Cu9 Pd2 Pt1 (P4/mmm); BEEF-vdW; average DOS within approximately ±0.4 eV of the Fermi level 0.378 states/eV per atom
(10$\bar{1}$0) Cu1 Ge2 Mg3 Sc3 surface (P$\bar{6}$2m), t$_{film}$ = 12.1 Å; r2SCAN; average DOS within approximately ±0.2 eV of the Fermi level 0.484 states/eV per atom
Al2 C1 Nb3 (P4$_1$32), Co at the Nb position (CoNb), sublattice concentration 1/12; OFR2 (remark: doubtful: it includes the strain energy of another functional's geometry); energy of substitution 1.72 eV
Sr6Pt2Au (P-31m), (11-20) surface, 14.8 Å film; PBEsol; E$_{surf}$ 0.64 J/m²
(11$\bar{2}$0) Ba2 Mg1 Sn6 surface (P$\bar{3}$m1), t$_{film}$ = 6.9 Å; r²SCAN+D3(BJ)-ATM; E$_{surf}$ 0.65 J/m²
(010) O3 V1 Zn1 surface (Cmcm), t$_{film}$ = 5.1 Å; r²SCAN+rVV10; ionization energy 5.54 eV
wurtzite-derived beryllium silicon nitride, Zn at the Si position (ZnSi), sublattice concentration 1/8; HISS; calculated largest gap near E$_F$ 4.888 eV; calculated energy separation between the highest filled and lowest empty states 1.598 eV; total spin magnetic moment of the cell 2 Bohr magnetons; largest atomic spin magnetic moment 0.495 Bohr magnetons
BaMgAsF (P4/nmm), (100) surface, 6.5 Å film; N12-SX; electron affinity χ 2.19 eV
Ru6 Ta1 W1 (P4/mmm); SG4; average DOS within approximately ±0.4 eV of the Fermi level 1.027 states/eV per atom
Pb1 S2 Sn1 (C2/m), neutral Sn vacancy defect (VSn) (site 1 of 3), 48-atom supercell, referenced to the pure elements; vdW-DF3-opt1 (remark: doubtful: it includes the strain energy of another functional's geometry); defect formation enthalpy ΔH$_f$ 1.49 eV
Au1 Y1, slab cut parallel to the (100) plane, thickness of about 11 Å, with substitution of the outermost Au by Ag; LDA; average DOS within approximately ±0.2 eV of the Fermi level 0.683 states/eV per atom
Ni3 Ta1 (P6$_3$/mmc), neutral Ni vacancy defect (VNi), Ni-rich environment, 24 atoms per supercell; HSE06 (remark: doubtful: it includes the strain energy of another functional's geometry); defect formation enthalpy ΔH$_f$ 2.00 eV
(010) Ag3 Au1 surface (Cmcm), t$_{film}$ = 9.9 Å; rMS-RPBEl (remark: doubtful: it includes the strain energy of another functional's geometry); E$_{surf}$ 0.78 J/m²
Pd2 S1 Se2 Te1 (P2$_1$); PBEsol; V/N 21.0 Å^3/atom
TaNbWCo9 (C2); PBEsol (remark: doubtful: it relaxed to a cell whose proportions differ from the given one's by over 8%); average DOS within approximately ±0.4 eV of the Fermi level 0.934 states/eV per atom
SrZn2AlSi (I4mm); SG4 (remark: doubtful: it includes the strain energy of another functional's geometry); ΔE$_f$ -0.30 eV per atom
C3 Mo1 Ti2 W1 (P1), Cr at the Ti position (CrTi) (site 2 of 2), sublattice concentration 1/8; HSE06; average DOS within approximately ±0.4 eV of the Fermi level 0.281 states/eV per atom
Al3 Ga1 In2 P6 (Pm), Ge at the In position (GeIn) (site 2 of 2), sublattice concentration 1/4; r2SCAN (remark: doubtful); total spin magnetic moment of the cell 0.111 Bohr magnetons; largest atomic spin magnetic moment 0.019 Bohr magnetons
(11$\bar{2}$0) Bi1 Sb1 Sn1 Zn1 surface (R3m), t$_{film}$ = 9.1 Å; EV93; electron work function 3.90 eV
fcc Fe (Fm-3m); PBEsol+SOC; average DOS within approximately ±0.4 eV of the Fermi level 1.297 states/eV per atom; largest atomic spin magnetic moment 2.610 Bohr magnetons; largest orbital moment magnitude on any atom 0.072 Bohr magnetons; vs observed: ordered moment 0.7 μB (γ, for Fe, neutron diffraction)
(11$\bar{2}$0) cobalt aluminide surface (P3m1), t$_{film}$ = 4.0 Å; HSE03; average DOS within approximately ±0.2 eV of the Fermi level 0.219 states/eV per atom; spin polarization near the Fermi level 4.88 %; largest atomic spin magnetic moment 2.068 Bohr magnetons
(110) Mn1 N2 Ni1 surface (I$\bar{4}$2d), t$_{film}$ = 9.0 Å; r2SCAN; mean nearest-neighbour distance 1.771 Å; distance between the top and bottom atomic planes of the slab 7.818 Å; shortest interatomic distance 1.635 Å
CaTlInPbBr6 (R3); TPSS; mixing enthalpy with respect to R3 CaIn$_2$PbBr$_6$ and R3 CaTl$_2$PbBr$_6$ -0.149 meV/atom
Sc4Pd2Ag (R-3m), (0001) surface, 14.8 Å film; PBEsol; E$_{surf}$ 1.11 J/m²